First-principles data

Cd1 Cr1 I1 O6 [#149]
functional: r2SCAN
atomic volume: 12.2 Å^3/atom

Y4AgZn intermetallic [#123]
functional: OFR2
formation energy per atom: -0.20 eV/atom

Hg2Cd2S3Te [Cm]
functional: HSE06
calculated Eg (direct): 0.439 eV

Rh3Ni3Ru2Al8 intermetallic [#99]
functional: PET-OMat-S (machine-learned potential)
atomic volume: 13.0 Å^3/atom